HSE06 (relaxed in HSE06) + transition-state theory with r2SCAN prefactors predicts that interstitial H in a-InGaZnO4 cooled at a rate of 270 K ps⁻¹ (structure 1, 168 atoms per cell) (remark: a learned potential made the glass; the activation energy is too high, to judge by measurements) has a log₁₀ Dq (cm² s⁻¹), q = +1, at 100 °C of -19.1, a log₁₀ Dq (cm² s⁻¹), q = +1, at 200 °C of -15.2, a log₁₀ Dq (cm² s⁻¹), q = +1, at 300 °C of -12.7 and a log₁₀ Dq (cm² s⁻¹), q = +1, at 400 °C of -10.9.
HSE06 (relaxed in HSE06) + transition-state theory with r2SCAN prefactors predicts that oxygen vacancy in amorphous In–Ga–Zn–O (In:Ga:Zn = 1:4:1) (structure 2, 174 atoms per cell) (remark: a learned potential made the glass; not checked against measurements) has a log10 defect diffusivity (cm²/s), 100 °C, EF at conduction band minimum, trapping at q = 0 of -20.3, a log10 defect diffusivity (cm²/s), 200 °C, EF at conduction band minimum, trapping at q = 0 of -16.1, a log10 defect diffusivity (cm²/s), 300 °C, EF at conduction band minimum, trapping at q = 0 of -13.3 and a log10 defect diffusivity (cm²/s), 400 °C, EF at conduction band minimum, trapping at q = 0 of -11.4.